crystal; space group; system; theory; remark; density of states within about 0.4 eV of the Fermi level [states/eV per atom]
θ-tantalum nitride; -; neutral Ta vacancy (V_Ta), 36-atom cell; PBE; -; 0.198
TiMoCS; P6̄m2, no. 187; S-site P (P_S) (next to 6 Mo), 12.5% P; r2SCAN; -; 0.451
SnSi₄C₂Ge₃; Cm, no. 8; -; AM05; -; 0.068
PbCdTe₂; R3̄m, no. 166; -; r2SCAN; -; 0.098
SnSi₃; P2₁/m, no. 11; -; r2SCAN; -; 0.146
SnSi₄C₃Ge₂; P3m1, no. 156; Si-site Ga (Ga_Si) (site 4 of 4), 25% Ga; PBE+D3(BJ); -; 0.141
fluorite-type Al₂Cu; -; Cu-site Ag (Ag_Cu), 1 in 8; WC; -; 0.273
AgCuAl₃; P3m1, no. 156; -; PBEsol; -; 0.308
NiAs-type NiTe; P63/mmc; -; PBEsol; -; 0.629
Zr₃NbW₂N₆; Cm, no. 8; -; r2SCAN; -; 0.273
Ag₃AsS₄ (silver thioarsenate); P4̄3m, no. 215; neutral As antisite on the S site (As_S), 32-atom cell; r2SCAN; doubtful; 0.203
WP (tungsten phosphide); P6̄m2, no. 187; P-site B (B_P), 1 in 18; r2SCAN; -; 0.377